Computed values

Mg at the Σ3 (112)[1-10] symmetric tilt grain boundary in bcc Mo, most stable site, one solute atom per 0.73 nm²
functional: r2SCAN meta-GGA
closest Mg-Mo separation at the solute atom: 2.72 Å
Mg solute charge from Bader analysis: 1.55 e
volume of the Voronoi polyhedron around the Mg solute: 16.4 Å3